When the H3PO4-assisted Si-O hydrolysis step in aqueous etching of SiO2 (modeled by the Si(OSiH3)(OH)F-OSiH3 cluster) (3 further explicit waters, etchant at 1 mol/L, associative path) is calculated with PBE0-D3(BJ)/SMD//B3LYP-D4 (remark: this method missed its lab check; in ωB97M-V/SMD it lies below a neighboring minimum, so is no barrier from that side), the TS3 free energy referenced to the free reactants (H transfer, 25 °C) is 48.9 kJ mol⁻¹ and the ΔG(TS4) vs. separated reactants (Si–O cleavage, 25 °C) is 54.3 kJ mol⁻¹.
We ran LC-ωPBE-D3(BJ)/SMD//B3LYP-D4 on HF/H3PO4-induced Si–O scission in SiF3-OSiH3 (a cluster mimicking SiO2) in aqueous medium (3 further explicit waters, etchant at 1 mol/L, its parts already together, associative path) (remark: this method missed its lab check; in ωB97M-V/SMD it lies below a neighboring minimum, so is no barrier from that side) and found that its Gibbs free energy of TS3 (2 H transfers) relative to the separated reactants at 25 °C is 6.9 kJ mol⁻¹.
We ran r2SCAN-D4/SMD//B3LYP-D4 on attack by OH⁻(aq) on the SiON model cluster Si(OSiH3)3-NHSiH3 with rupture of the Si–N bond (3 further explicit waters, etchant at 1 mol/L, associative path) (remark: this method missed its lab check; in ωB97M-V/SMD it lies below a neighboring minimum, so is no barrier from that side) and found that its ΔG‡ for Si-N cleavage with H transfer via TS3 measured from the separated reactants at 25 °C is 12.3 kJ mol⁻¹.
When Ga–P bond cleavage in Ga(OH)2(H2O)-PH2 (a cluster model of GaP) by HF in aqueous solution (6 further explicit waters, etchant at 1 mol/L, a path on which the metal first binds the new group) is calculated with ωB97M-V/C-PCM//B3LYP-D4 (remark: this method missed its lab check; in ωB97M-V/SMD it lies below a neighboring minimum, so is no barrier from that side; includes the metal's uptake of water; the metal may hold too few waters), the Gibbs free energy of TS3 (Ga-P bond cleavage) relative to the separated reactants at 25 °C is -27.5 kJ mol⁻¹.
When the Si-O bond-breaking reaction in wet etching of borosilicate glass (modeled as a SiF3-OB(OH)2 cluster) by aqueous HF (3 further explicit waters, etchant at 1 mol/L, associative path) is calculated with DLPNO-CCSD(T)/CBS//B3LYP-D4 plus ωB97M-V/SMD solvation (remark: this method missed its lab check; in ωB97M-V/SMD it lies below a neighboring minimum, so is no barrier from that side), the TS3 free energy referenced to the free reactants (H transfer, 25 °C) is 11.6 kJ mol⁻¹.
When Si–O bond cleavage in SiF3-OSi(OH)2F (a cluster model of SiO2) by HF in aqueous solution (3 further explicit waters, etchant at 1 mol/L, associative path) is calculated with r2SCAN-D4/SMD//B3LYP-D4 (remark: this method missed its lab check; in ωB97M-V/SMD it lies below a neighboring minimum, so is no barrier from that side), the TS3 free energy referenced to the free reactants (H transfer, 25 °C) is -4.3 kJ mol⁻¹.
We ran ωB97M-V/SMD//B3LYP-D4 on the aqueous cleavage of the Si-O bond of Si(OH)3-OSi(OH)3 (a cluster model of SiO2) by H2SO4 (3 further explicit waters, etchant at 1 mol/L, its parts already together, associative path) (remark: this method missed its lab check; in ωB97M-V/SMD it lies below a neighboring minimum, so is no barrier from that side) and found that its Gibbs free energy of TS3 (Si-O bond cleavage) relative to the separated reactants at 25 °C is 56.2 kJ mol⁻¹.
When the aqueous cleavage of the Si-O bond of Si(OH)2F-OSiH3 (a cluster model of SiO2) by water (helped by acetic acid) (3 further explicit waters, etchant at 1 mol/L, associative path) is calculated with LC-ωPBE-D3(BJ)/SMD//B3LYP-D4 (remark: this method missed its lab check; in ωB97M-V/SMD it lies below a neighboring minimum, so is no barrier from that side), the TS3 free energy referenced to the free reactants (H transfer, 25 °C) is 48.1 kJ mol⁻¹.
We ran r2SCAN-D4/SMD//B3LYP-D4 on the aqueous cleavage of the Si-H bond of SiH(SiH3)2-H (a cluster model of silicon) by OH⁻ (2 further explicit waters, etchant at 1 mol/L, associative path) (remark: this method missed its lab check; in ωB97M-V/SMD it lies below a neighboring minimum, so is no barrier from that side) and found that its TS3 free energy referenced to the free reactants (H transfer, 25 °C) is 33.3 kJ mol⁻¹.
We ran r2SCAN-D4/SMD//B3LYP-D4 on OH⁻-mediated Si–N bond breaking in the Si(NH2)2(OH)-NHSiH3 cluster model of silicon nitride in water (3 further explicit waters, etchant at 1 mol/L, associative path) (remark: this method missed its lab check; in ωB97M-V/SMD it lies below a neighboring minimum, so is no barrier from that side) and found that its Gibbs free energy of TS3 (Si-N bond cleavage) relative to the separated reactants at 25 °C is 50.0 kJ mol⁻¹.
When the reaction in water in which HF, acting with acetic acid, cleaves the Si–O bond of a Si(OH)F2-OSiH3 cluster used to model SiO2 (3 further explicit waters, etchant at 1 mol/L, its parts already together, associative path) is calculated with r2SCAN-D4/SMD//B3LYP-D4 (remark: this method missed its lab check; no saddle was found, so a constrained structure stands in for it; in ωB97M-V/SMD it lies below a neighboring minimum, so is no barrier from that side), the Gibbs free energy of TS3 (Si-O bond cleavage) relative to the separated reactants at 25 °C is 17.5 kJ mol⁻¹.
When H2O2-induced Hf–N bond breaking without O–O dissociation at an oxidized hafnium nitride surface in water (cluster model: Hf(OH)3-NHHf(OH)3) (3 further explicit waters, etchant at 1 mol/L, a path on which the metal first binds the new group) is calculated with PBE0-D3(BJ)/SMD//B3LYP-D4 (remark: this method missed its lab check; no saddle was found, so a constrained structure stands in for it; includes the metal's uptake of water; the metal may hold too few waters; forms with a further bridge, which can be much lower, were left out), the Gibbs free energy of TS3 (Hf-N bond cleavage) relative to the separated reactants at 25 °C is -94.6 kJ mol⁻¹.
When the aqueous cleavage of the Si-O bond of Si(OSiH3)2Cl-OSiH3 (a cluster model of SiO2) by water (3 further explicit waters, in pure water, associative path) is calculated with ωB97M-V/C-PCM//B3LYP-D4 (remark: this method missed its lab check; in ωB97M-V/SMD it lies below a neighboring minimum, so is no barrier from that side), the TS3 free energy referenced to the free reactants (H transfer, 25 °C) is 61.4 kJ mol⁻¹.
When the aqueous cleavage of the Si-Si bond of Si(SiH3)F2-SiH3 (a cluster model of silicon) by HF with acetic acid (3 further explicit waters, etchant at 1 mol/L, its parts already together, associative path) is calculated with PBE0-D3(BJ)/SMD//B3LYP-D4 (remark: this method missed its lab check; in ωB97M-V/SMD it lies below a neighboring minimum, so is no barrier from that side), the Gibbs free energy of TS3 (2 H transfers) relative to the separated reactants at 25 °C is 71.3 kJ mol⁻¹.
When the aqueous cleavage of the Si-O bond of Si(OH)F2-OSiH3 (a cluster model of SiO2) by HF2⁻ (6 further explicit waters, etchant at 1 mol/L, associative path) is calculated with ωB97M-V/SMD//B3LYP-D4 (remark: this method missed its lab check; in ωB97M-V/SMD it lies below a neighboring minimum, so is no barrier from that side), the TS3 free energy referenced to the free reactants (H transfer, 25 °C) is -7.1 kJ mol⁻¹.
We ran ωB97M-V/SMD//B3LYP-D4 on aqueous-phase Si–O bond scission in the SiO2 model cluster SiF3-OSiH3 by H2O with the assistance of F⁻ (3 further explicit waters, etchant at 1 mol/L, associative path) (remark: this method missed its lab check; in ωB97M-V/SMD it lies below a neighboring minimum, so is no barrier from that side) and found that its Gibbs free energy of TS3 (2 H transfers) relative to the separated reactants at 25 °C is -0.4 kJ mol⁻¹ and its free energy ΔG of the fifth activated complex (3 hydrogen transfers) relative to the separate reactants at 25 °C is 21.9 kJ mol⁻¹.